Computed values

Mg₂(BO₃)F in Pnma, No. 62 by GW (G0W0@r²SCAN) -> theoretical band gap 8.40 eV